Simulation summary

| Crystal | Space group | System | Theory | Result |
|---|---|---|---|---|
| Tl2Se | P-3m1, No. 164 | cell parameters taken from In2Se | PBEsol | density of states within about 0.2 eV of the Fermi level 0.233 states/eV per atom; shear modulus (Hill average) 14.41 GPa; Young's modulus (Hill average) 38.99 GPa; elastic constant C11 66.33 GPa; elastic constant C12 19.49 GPa; elastic constant C13 47.82 GPa |
| Cu7Cd | Fm-3m, No. 225 | - | r²SCAN-L | formation energy 0.07 eV per atom |
| C12H4N2O2 | P-1, No. 2 | - | rVV10 | lowest optical phonon at the zone centre (negative if imaginary) 26.98 cm⁻¹ |
| C5H5BrNO4Re | P-1, No. 2 | pressure: 2 GPa | rVV10 | longest distance from Br to its first shell of neighbours 1.899 Å; change in volume -8.827 % |
| Mn4CoAl5 | P4/mmm, No. 123 | ε_biax = +1% in the (001) plane, all other strains zero | r²SCAN | density of states within about 0.2 eV of the Fermi level 0.494 states/eV per atom; spin polarisation near the Fermi level -34.29 %; largest spin moment on one atom 2.906 μB; energy relative to the unstrained cell 2.492 meV/atom; mean in-plane stress, positive in tension 2.886 GPa |
| Mn4NiC2As | P-6m2, No. 187 | ε_biax = +1.6% in the (11-20) plane, all other strains zero | HSE06 | density of states within about 0.2 eV of the Fermi level 0.424 states/eV per atom; spin polarisation near the Fermi level -22.02 %; largest spin moment on one atom 2.884 μB |
| C8H20Cu2I2N4S4 | P-1, No. 2 | biaxially strained by +1.5% in the (010) plane | DSH+SOC | calculated smallest direct gap 4.951 eV |
| La2NiLiSi4 | Amm2, No. 38 | - | PBEsol | calculated band gap 0.00 eV |